Simulation summary

Compound & System & Functional & Remark & Log10 of the reaction probability per collision from the gas (300 °C, if the layer doesn't block it) \\
\hline
the reaction MoOCl4* → MoCl4* + O* on Mo(110) precovered with 5.3 NH per nm² & 1.12 nm² cell & harmonic transition-state theory on r2SCAN+rVV10//rev-vdW-DF2 & the same calculation in rev-vdW-DF2 missed its lab check on clean surfaces' barriers; the layer rearranges into a higher form than its reference, and a lower one may exist; may be too fast, as any rise to the separated fragments isn't counted & 0.0 \\